Simulation summary

IrCuAl4 (space group I422), neutral B interstitial, 24-atom cell by DFT (PBE) => density of states within about 0.4 eV of the Fermi level 0.355 states/eV per atom